Q: What does r2SCAN+rVV10 give for C₁₄H₉CuNO₅ (P2₁)?
A: The local magnetic moment on Cu is 0.69 μB.